| Compound | Symmetry | Case | Functional | Remark | Conduction band minimum below the vacuum level [eV] | expt. |
|---|---|---|---|---|---|---|
| (110)-oriented β-BaF₆Zr surface | - | 9.5 Å slab | DFT (PBEsol) | - | 2.06 | - |
| ordered MoS₁.₅Te₀.₅ | C2/m | two-dimensional crystal, 3 ML | HSE06+D3 | doubtful | 3.56 | - |
| Pb₃Se₄Sn | - | (110) slab, t_film ≈ 12 Å, surface ∥ parent {100}_cubic | DFT (PBEsol) | - | 3.59 | - |
| (0001)-oriented AgCl₃Sn surface | R-3 | 12.0 Å slab | AM05 | - | 3.78 | - |
| (100)-oriented orthorhombic MgN₂Sn surface | - | 8.9 Å slab | DFT (r2SCAN) | - | 4.37 | - |
| (11-20)-oriented LaPPd surface | P6₃/mmc | 8.5 Å slab | SG4 | - | 3.08 | - |
| (11-20)-oriented Br₃K surface | R-3m | 10.6 Å slab | hybrid DFT (HSE06) | - | 3.87 | - |
| S₃Sb₂ | - | neutral S vacancy defect (Vac_S) (site 2 of 3) in a sheet, 30-atom supercell | hybrid DFT (HSE06) | doubtful | 3.69 | - |
| K2HOCl | P21/m | (100) surface, 12.1 Å film | DFT (r2SCAN) | - | 0.53 | - |
| (110)-oriented Br₅Fr₄Tl surface | I4 | 16.0 Å slab | hybrid DFT (HSE06) | - | 0.97 | - |
| MnO₄Pd | - | Cl-for-O substitution (Cl_O) (next to 2 Mn and 1 Pd) in a sheet, 1 out of 24 | DFT (r2SCAN) | not the ground state; doubtful | 6.25 | - |
| (010)-oriented CdMgTe₃Zn surface | Imm2 | 8.9 Å slab | HSEsol+SOC | - | 3.40 | - |
| (001)-oriented GeO₄Ra₂ surface | I4/mmm | 13.3 Å slab | DFT (r2SCAN) | - | 0.59 | - |
| (010)-oriented ordered Ge₀.₅Si₀.₅O₂ surface | Pc | 21.2 Å slab | LAK | - | 4.87 | - |
| Ga6Se5S | - | sheet | DFT (r2SCAN) | doubtful | 3.62 | - |
| (010)-oriented CdCl₂OPb surface | P2₁/c | 12.0 Å slab | hybrid DFT (HSE06) | - | 3.28 | - |
| (100)-oriented Ga₅NP₄ surface | Imm2 | 3.7 Å slab | HSE06@PBE | - | 3.42 | - |
| (010)-oriented BeMgSe₂ surface | Cm | 7.7 Å slab | DFT (r2SCAN) | - | 2.78 | - |
| GeTe | P3m1 | two-dimensional crystal, 3 ML | HSE03+SOC | doubtful: this k-mesh is coarse for a metal | 4.44 | GeTe (R3m): electron affinity = 4.2 eV (2e+20 carriers per cm³, from Al-Al2O3-GeTe junction, tunnelling) |
| ZrPtSSe3 | Cm | sheet, 2 layers | MS-PBEl | doubtful | 4.56 | - |
| (0001)-oriented Cs₂I₆Th surface | P-3m1 | 13.7 Å slab | hybrid DFT (HSE06) | - | 2.37 | - |
| At₃In | C2/m | two-dimensional crystal, 2 ML | rVV10 | - | 5.02 | - |
| ZnInNO | Pmc21 | (010) surface, 11.6 Å film | DFT (r2SCAN) | - | 5.17 | - |
| (100)-oriented AlO₆Ta₂ surface | P4₂/mnm | 9.3 Å slab | hybrid DFT (HSE06) | - | 3.64 | - |
| (110)-oriented K₂NiO₂ surface | I4/mmm | 5.5 Å slab | r2SCAN+rVV10 | - | 2.32 | - |
| (010)-oriented FLuO₃Se surface | P2₁/m | 3.4 Å slab | HISS | - | 2.03 | - |
| (010)-oriented TeZn surface | Pmmn | 13.2 Å slab | DFT (PBEsol) | - | 3.50 | TeZn (F-43m): electron affinity = 3.5 eV (approximate value) |
| (010)-oriented ordered GeSe₀.₅Te₀.₅ surface | Cm | 8.1 Å slab | DFT (PBEsol) | - | 4.15 | - |
| Zn6S5Se | C2 | (100) surface, 5.7 Å film | DFT (LDA) | - | 3.80 | - |
| (11-20)-oriented Al₃As₂InP₂ surface | R3m | 10.0 Å slab | vdW-DF3-opt1 | - | 4.55 | - |
| (010)-oriented Ga₂InP₂Sb surface | Imm2 | 10.3 Å slab | r2SCAN+rVV10 | - | 4.22 | - |
| (100)-oriented GeK₂MgS₄ surface | I-42m | 7.6 Å slab | mBEEF | - | 3.10 | - |